Simulation summary

formula  case  theory  remark  result
gas-phase reaction Ru(dmpd)2 → Ru(dmpd) + dmpd  dmpd: 2,4-dimethylpentadienyl  a collision-limit estimate on ωB97M-V//PBE0-D3(BJ)  not checked against measurements; unsure, as CCSD(T) disagrees  log10 of an upper bound on the high-pressure rate constant in s⁻¹ (200 °C) -28.7; log10 of an upper bound on the high-pressure rate constant in s⁻¹ (300 °C) -19.8; log10 of an upper bound on the high-pressure rate constant in s⁻¹ (400 °C) -13.5
gas-phase reaction TiCl2(OH)2 → TiCl(OH)2 + Cl  -  a collision-limit estimate on ωB97M-V//PBE0-D3(BJ)  not checked against measurements  log10 of an upper bound on the high-pressure rate constant in s⁻¹ (200 °C) -24.5; log10 of an upper bound on the high-pressure rate constant in s⁻¹ (300 °C) -17.2; log10 of an upper bound on the high-pressure rate constant in s⁻¹ (400 °C) -12.2
the gas-phase reaction HfCl2(OH)2 → HfCl2(OH) + OH  -  a collision-limit estimate on PBE0-D3(BJ)  not checked against measurements  log10 of an upper bound on the high-pressure rate constant in s⁻¹ (200 °C) -41.5; log10 of an upper bound on the high-pressure rate constant in s⁻¹ (300 °C) -31.3; log10 of an upper bound on the high-pressure rate constant in s⁻¹ (400 °C) -24.1
gas-phase reaction Si(GeH3)Cl3 → SiCl3 + GeH3  -  a collision-limit estimate on r2SCAN-D4//PBE0-D3(BJ)  not checked against measurements  log10 of an upper bound on the high-pressure rate constant in s⁻¹ (200 °C) -13.0; log10 of an upper bound on the high-pressure rate constant in s⁻¹ (300 °C) -7.5; log10 of an upper bound on the high-pressure rate constant in s⁻¹ (400 °C) -3.7
gas-phase reaction Si(NMe2)3(NEtMe) → Si(NMe2)3 + NEtMe  -  a collision-limit estimate on ωB97M(2)//PBE0-D3(BJ)  not checked against measurements  log10 of an upper bound on the high-pressure rate constant in s⁻¹ (200 °C) -24.8; log10 of an upper bound on the high-pressure rate constant in s⁻¹ (300 °C) -16.7; log10 of an upper bound on the high-pressure rate constant in s⁻¹ (400 °C) -11.1
the gas-phase reaction Cu(hfac)2(OMe2) → Cu(hfac)2 + Me2O  hfac: hexafluoroacetylacetonato  a collision-limit estimate on PBE0-D3(BJ)  not checked against measurements; at the collision or kT/h limit  log10 of an upper bound on the high-pressure rate constant in s⁻¹ (300 °C) 13.1
gas-phase reaction TeMe(NiPr2) → TeMe + NiPr2  -  a collision-limit estimate on PBE0-D3(BJ)  not checked against measurements; spin-orbit coupling is treated only roughly  log10 of an upper bound on the high-pressure rate constant in s⁻¹ (200 °C) 1.5; log10 of an upper bound on the high-pressure rate constant in s⁻¹ (300 °C) 4.6; log10 of an upper bound on the high-pressure rate constant in s⁻¹ (400 °C) 6.8
gas-phase reaction NbCl4(OtBu) → NbCl4 + OtBu  -  a collision-limit estimate on PBE0-D3(BJ)  not checked against measurements  log10 of an upper bound on the high-pressure rate constant in s⁻¹ (200 °C) -16.0; log10 of an upper bound on the high-pressure rate constant in s⁻¹ (300 °C) -9.8; log10 of an upper bound on the high-pressure rate constant in s⁻¹ (400 °C) -5.5
gas-phase reaction VO(OiPr)3 → VO(OiPr)2 + OiPr  -  a collision-limit estimate on r2SCAN-D4//PBE0-D3(BJ)  not checked against measurements  log10 of an upper bound on the high-pressure rate constant in s⁻¹ (200 °C) -19.6; log10 of an upper bound on the high-pressure rate constant in s⁻¹ (300 °C) -12.3; log10 of an upper bound on the high-pressure rate constant in s⁻¹ (400 °C) -7.1
gas-phase reaction Zr(SH)4 → Zr(SH)3 + SH  -  a collision-limit estimate on ωB97M(2)//PBE0-D3(BJ)  not checked against measurements  log10 of an upper bound on the high-pressure rate constant in s⁻¹ (200 °C) -22.6; log10 of an upper bound on the high-pressure rate constant in s⁻¹ (300 °C) -15.4; log10 of an upper bound on the high-pressure rate constant in s⁻¹ (400 °C) -10.4
gas-phase reaction NiCl2(NMe3) → NiCl2 + NMe3  -  a collision-limit estimate on r2SCAN-D4//PBE0-D3(BJ)  not checked against measurements  log10 of an upper bound on the high-pressure rate constant in s⁻¹ (200 °C) 2.5; log10 of an upper bound on the high-pressure rate constant in s⁻¹ (300 °C) 5.0; log10 of an upper bound on the high-pressure rate constant in s⁻¹ (400 °C) 6.8
gas-phase reaction AlMe2(CF3) → AlMe(CF3) + Me  -  a collision-limit estimate on PBE0-D3(BJ)  not checked against measurements  log10 of an upper bound on the high-pressure rate constant in s⁻¹ (200 °C) -19.4; log10 of an upper bound on the high-pressure rate constant in s⁻¹ (300 °C) -12.9; log10 of an upper bound on the high-pressure rate constant in s⁻¹ (400 °C) -8.4
gas-phase reaction Zr(vinyl)4 → Zr(vinyl)3 + vinyl  -  a collision-limit estimate on ωB97M(2)//PBE0-D3(BJ)  not checked against measurements  log10 of an upper bound on the high-pressure rate constant in s⁻¹ (200 °C) -15.9; log10 of an upper bound on the high-pressure rate constant in s⁻¹ (300 °C) -9.8; log10 of an upper bound on the high-pressure rate constant in s⁻¹ (400 °C) -5.6
the gas-phase reaction YCl2(NiPr2) → YCl2 + NiPr2  -  a collision-limit estimate on ωB97M-V//PBE0-D3(BJ)  not checked against measurements  log10 of an upper bound on the high-pressure rate constant in s⁻¹ (200 °C) -23.1; log10 of an upper bound on the high-pressure rate constant in s⁻¹ (300 °C) -15.6; log10 of an upper bound on the high-pressure rate constant in s⁻¹ (400 °C) -10.3
gas-phase reaction TaMeF4 → TaMeF3 + F  -  a collision-limit estimate on ωB97M-V//PBE0-D3(BJ)  not checked against measurements  log10 of an upper bound on the high-pressure rate constant in s⁻¹ (200 °C) -46.9; log10 of an upper bound on the high-pressure rate constant in s⁻¹ (300 °C) -35.5; log10 of an upper bound on the high-pressure rate constant in s⁻¹ (400 °C) -27.6
gas-phase reaction AlCl2(O2CH) → AlCl2 + O2CH  -  a collision-limit estimate on r2SCAN-D4//PBE0-D3(BJ)  not checked against measurements  log10 of an upper bound on the high-pressure rate constant in s⁻¹ (200 °C) -37.8; log10 of an upper bound on the high-pressure rate constant in s⁻¹ (300 °C) -27.8; log10 of an upper bound on the high-pressure rate constant in s⁻¹ (400 °C) -20.8
gas-phase reaction TaCl4(dmae) → TaCl4 + dmae  dmae: 2-dimethylaminoethoxo  a collision-limit estimate on PBE0-D3(BJ)  not checked against measurements  log10 of an upper bound on the high-pressure rate constant in s⁻¹ (200 °C) -27.2; log10 of an upper bound on the high-pressure rate constant in s⁻¹ (300 °C) -18.7; log10 of an upper bound on the high-pressure rate constant in s⁻¹ (400 °C) -12.8
gas-phase reaction [GaMe2(vinyl)]2 → 2 GaMe2(vinyl)  -  a collision-limit estimate on PBE0-D3(BJ)  not checked against measurements  log10 of an upper bound on the high-pressure rate constant in s⁻¹ (200 °C) 12.9
gas-phase reaction SiH4 → SiH3 + H  -  a collision-limit estimate on CCSD(T)//PBE0-D3(BJ)  not checked against measurements  log10 of an upper bound on the high-pressure rate constant in s⁻¹ (200 °C) -25.1; log10 of an upper bound on the high-pressure rate constant in s⁻¹ (300 °C) -17.6; log10 of an upper bound on the high-pressure rate constant in s⁻¹ (400 °C) -12.4
gas-phase reaction GaF3(CO) → GaF3 + CO  -  a collision-limit estimate on CCSD(T)//PBE0-D3(BJ)  not checked against measurements  log10 of an upper bound on the high-pressure rate constant in s⁻¹ (200 °C) 11.4; log10 of an upper bound on the high-pressure rate constant in s⁻¹ (300 °C) 12.3; log10 of an upper bound on the high-pressure rate constant in s⁻¹ (400 °C) 12.9
the gas-phase reaction Lu(OH)3 → Lu(OH)2 + OH  -  a collision-limit estimate on PBE0-D3(BJ)  not checked against measurements  log10 of an upper bound on the high-pressure rate constant in s⁻¹ (200 °C) -35.4; log10 of an upper bound on the high-pressure rate constant in s⁻¹ (300 °C) -26.2; log10 of an upper bound on the high-pressure rate constant in s⁻¹ (400 °C) -19.7
gas-phase reaction [Cu(Me-amd)]2 → 2 Cu(Me-amd)  Me-amd: N,N'-dimethylacetamidinato  a collision-limit estimate on r2SCAN-D4//PBE0-D3(BJ)  not checked against measurements  log10 of an upper bound on the high-pressure rate constant in s⁻¹ (200 °C) -29.4; log10 of an upper bound on the high-pressure rate constant in s⁻¹ (300 °C) -20.5; log10 of an upper bound on the high-pressure rate constant in s⁻¹ (400 °C) -14.3
gas-phase reaction GaMe2(hfac) → GaMe2 + hfac  hfac: hexafluoroacetylacetonato  a collision-limit estimate on CCSD(T)//PBE0-D3(BJ)  not checked against measurements  log10 of an upper bound on the high-pressure rate constant in s⁻¹ (200 °C) -32.1; log10 of an upper bound on the high-pressure rate constant in s⁻¹ (300 °C) -22.9; log10 of an upper bound on the high-pressure rate constant in s⁻¹ (400 °C) -16.4
the gas-phase reaction ZnEt → Zn + Et  -  a collision-limit estimate on ωB97M-V//PBE0-D3(BJ)  not checked against measurements  log10 of an upper bound on the high-pressure rate constant in s⁻¹ (200 °C) 11.1; log10 of an upper bound on the high-pressure rate constant in s⁻¹ (300 °C) 11.9; log10 of an upper bound on the high-pressure rate constant in s⁻¹ (400 °C) 12.5